| Compound | Symmetry | Case | Theory | Remark | Result |
|---|---|---|---|---|---|
| Ba2AlSbO6 | Fm-3m | - | DFT-HSE06 | - | compression modulus 166 GPa |
| RbScGeCl6 | P312 | -2.25% biaxial strain in the (10-10) plane, other dimensions held | DFT-HSE06 | doubtful: two programs disagree under PBEsol | strain energy per atom 3.423 meV/atom |
| PbSi5C6 | Pmm2 | - | DFT-r2SCAN | doubtful | average electron effective mass 0.39 m_e |
| Cd2HgSeTe2 | Cm | - | PET-OMat-S (machine-learned potential) | - | G_Hill 13.75 GPa; aggregate Young's modulus Y (VRH) 36.63 GPa; Poisson's ratio (Voigt–Reuss–Hill average) 0.332; longitudinal wave speed cL in a polycrystal 2.988 km/s; isotropic aggregate VS 1.498 km/s; Debye temperature from elastic constants 153.9 K |